First-principles data

We ran GGA-PBEsol on pyrite-type PdSe₂ and found that its lattice constant a is 6.151 Å.